First-principles data

Crystal  Symmetry  System  Functional  Remark  Isotropic HFCC of gold-197 [MHz]  Axial hyperfine constant b of the ¹⁹⁷Au nucleus (where A∥ = a + 2b) [MHz]
wurtzite GaN  P63mc  Au on Ga's site, charge 0, spin 1, about Cs symmetry, nucleus: Au with 4 N at 2.12 to 2.20 Å, part of the defect and with the most spin  hybrid DFT (HSE06)  transition-metal guests' couplings missed their lab check; the ground state is unsure; the orbital term is left out, and may be large  -107  -5.22
cubic diamond (carbon)  -  substitutional gold (Au_C), charge -2, spin 1/2, about Cs symmetry, nucleus: Au with 7 C at 1.91 to 2.53 Å, part of the defect, 1.92 Å from the atom with the most spin  PBEsol on HSE06 geometries  transition-metal guests' couplings missed their lab check; the orbital term is left out, and may be large  -9.32  35.1
bixbyite In2O3  Ia-3  Au on In's site, charge +1, spin 1/2, on the In site with 6 O at a mean 2.18 Å, about Ci symmetry, nucleus: Au with 6 O at 2.03 to 2.27 Å, part of the defect and with the most spin  DD-PBE0 on HSE06 geometries  transition-metal guests' couplings missed their lab check; this charge is never the stable one; the orbital term is left out, and may be large  -41.5  16.6
silicon  -  gold–indium defect pair (Au_Si–In_Si), charge +1, spin 1/2, about Cs symmetry, nucleus: Au with 3 Si at 2.40 to 2.43 Å and 1 In at 2.73 Å, part of the defect, 2.4 Å from the atom with the most spin  r2SCAN on HSE06 geometries  transition-metal guests' couplings missed their lab check  -38.4  14.0